Calculated properties

1. tetragonal HfBa2Se4 (space group No. 139), (100) surface, 10.2 Å film: HISS calculated energy gap 2.28 eV
2. tetragonal CuScY (space group No. 107): BLYP (remark: doubtful: it includes the strain energy of another functional's geometry) ΔHf -0.18 eV atom⁻¹
3. trigonal Zn8Zr3Sc (space group No. 156), neutral Zn antisite on the Zr site (next to 3 Sc, 12 Zn and 1 Zr), 36-atom cell: SG4 DOS within ~0.4 eV of EF 0.808 states/eV per atom
4. hexagonal CoO (space group No. 186), (10-10) surface, 14.9 Å film: PBEsol (remark: not the ground state; doubtful) work function 5.61 eV [lab value: CoO (Fm-3m): work function = 4.6 eV (photoemission spectroscopy)]
5. WFe2Al (space group P4/mmm): HSE06 DOS within ~0.4 eV of EF 0.414 states/eV per atom
6. orthorhombic Al6Rh3Co2Ru (space group No. 25): r2SCAN DOS within ~0.4 eV of EF 0.257 states/eV per atom, GH 129.8 GPa, Young's modulus (Voigt–Reuss–Hill average) 322.7 GPa, ν (Hill average) 0.243, longitudinal acoustic velocity (polycrystalline average) 7.107 km s⁻¹, transverse elastic wave velocity in the polycrystal 4.140 km s⁻¹
7. La3Zn2 (space group I4/mmm), (101) surface, 3.7 Å film: r2SCAN DOS within ~0.2 eV of EF 1.455 states/eV per atom
8. tetragonal Cu3CoTi4 (space group No. 107), (100) surface, 4.3 Å film: r²SCAN+rVV10 DOS within ~0.2 eV of EF 0.904 states/eV per atom